Computed values

PET-MAD-S 1.6 (machine-learned potential) run on Ti₂Hf₄CN₅ (space group #156), neutral nitrogen vacancy (V_N) (site 1 of 5), 48 atoms per supercell, pure elements as reference finished: defect formation energy = 2.9 eV
HSE06+D3(BJ) run on Sn₃TaS₇Se (space group #156) finished: density of states N(E) averaged over approximately EF ± 0.4 eV = 0.146 states/eV per atom
HSE03 run on Rh₅Fe₄Mg (space group #123), (110)-oriented surface, 4.2 Å thick finished: calculated VBM–CBM gap = 0.0 eV
DFT-r2SCAN run on ZrTiZnGa (space group I-4m2), Nb substituting for Zr, 1 in 8 finished: unit-cell parameter a = 4.156 Å, unit-cell parameter c = 7.758 Å, ⟨d⟩ from the doped site to its 12 NNs = 2.830 Å, volume change per atom = -0.980 %